DFT results

[DD-PBE0 on HSE06 geometries] diamond cubic Si (space group Fd-3m), C–vacancy pair, charge -1, spin 1/2, about Cs symmetry, nucleus: Si with 4 Si at 2.36 Å, 3.8 Å from the atom with the most spin (remark: the isotropic part lacks core polarization): Fermi-contact hyperfine coupling a for silicon-29 = -24.3 MHz, ²⁹Si anisotropic hyperfine parameter b (with A∥ = a + 2b) = -4.70 MHz